DFT results

Crystal, Space group, Case, Functional, Remark, Result
rhombohedral Sn₂AsSe, R-3m, constrained to the Sn₂AsTe lattice, HSE06, -, N(E) within ~0.2 eV of EF 0.518 states/eV per atom
orthorhombic Na₄In₂PSb, Amm2, -, r2SCAN, -, N(E) within ~0.2 eV of EF 0.495 states/eV per atom
monoclinic SnGe₃C₂, Cm, external pressure of 4 GPa, HSE06, doubtful, N(E) within ~0.2 eV of EF 0.242 states/eV per atom
TaZn2Al, P4/mmm, -, OFR2, -, N(E) within ~0.2 eV of EF 0.224 states/eV per atom
NbPt3, P63/mmc, on the lattice of NbIr3, OFR2, -, N(E) within ~0.2 eV of EF 0.636 states/eV per atom
trigonal TiSnS₃Te, P3m1, -, r2SCAN+rVV10, -, N(E) within ~0.2 eV of EF 0.520 states/eV per atom
trigonal Nb₂V₂CN₃, P3m1, -, optB88-vdW, -, N(E) within ~0.2 eV of EF 0.555 states/eV per atom
FeZnSn2O6, R3, -, PBEsol+SOC, -, N(E) within ~0.2 eV of EF 0.503 states/eV per atom; highest spin moment of any atom 3.632 Bohr magnetons; maximum magnitude of the site-projected orbital moment 0.126 Bohr magnetons